DFT results

According to PET-OMAD-S (machine-learned potential), the point defect In_Ca in Cu2CaO3 (Pmmn) (1-in-8 replacement) has a substitution energy of 3.19 eV.
At the r²SCAN level, Ga4Ag5 (I4/mmm) shows a density of states within about 0.2 eV of the Fermi level of 0.287 states/eV per atom.
At the SevenNet-l3i5 (machine-learned potential) level, W2S3 (P2_1/m) shows a formation energy of -0.54 eV/atom.
At the GGA-PBEsol level, the point defect Mg_Al (site 6 of 6) in Al6Ga2N7P (P3m1) (1-in-18 replacement) shows a density of states within about 0.4 eV of the Fermi level of 0.024 states/eV per atom.
According to r²SCAN, In6P4SbAs (Pm) has a formation energy of -0.33 eV/atom.
According to DFT-LDA, the point defect Mo_Ta in CuIr2Ta (P4/mmm) (1-in-8 replacement) (remark: doubtful: it includes the strain energy of another functional's geometry) has a substitution energy of 2.12 eV.
At the MACE-MPA-0 (machine-learned potential) level, Ni3Pd2PtMnFe (Pm) shows a bulk modulus of 169 GPa.
According to HSE, the point defect Al_Zr^{0} in Al8NiZr2 (P4/mmm) (33 atoms per supercell) has a density of states within about 0.4 eV of the Fermi level of 0.285 states/eV per atom.
At the DFT-LDA level, Fe substituting for Co (site 1 of 2) in Co3NiSi8 (P4/mmm) (1 in 12) (remark: doubtful: it includes the strain energy of another functional's geometry) shows a substitution energy of 0.43 eV.
According to AM05, Cu3La3Mg3As2P4 (Cm) has a hole mass (harmonic mean over directions) of 0.360 m_e.
At the GGA-PBEsol level, the (100) surface of MgZn2Te3 (I-4m2) (10.9 Å film) shows a surface energy of 0.34 J/m2.
At the HSE level, the point defect As_S (site 2 of 2) in a sheet of Mo2S2SeTe (12.5% As substitution) shows a theoretical widest gap near the Fermi level of 1.091 eV, a theoretical gap between filled and empty levels of 0.591 eV, a net spin moment of the cell of 1 μB and a largest spin moment on one atom of 0.186 μB.
At the r²SCAN level, the point defect Hf_Nb in Nb2Ta6Ti (P-3m1) (1-in-8 replacement) shows a substitution energy of 0.41 eV.
At the r²SCAN level, the point defect Pb_Cu in delafossite AlCuO2 (R-3m) (25% Pb substitution) shows a lattice constant a of 2.855 Å, a lattice constant c of 17.95 Å, a mean distance from the doped site to its 2 nearest neighbours of 2.230 Å and a change in volume per atom of 6.693 %.
At the r²SCAN+rVV10+SOC level, the point defect V_C^{0} (site 3 of 3) in TaTi5C5 (P-1) (33-atom supercell, referenced to the pure elements) (remark: doubtful: it includes the strain energy of another functional's geometry) shows a formation energy of 1.45 eV.
At the HSE level, LaZnAl (Pnma) shows a theoretical band gap of 0.00 eV.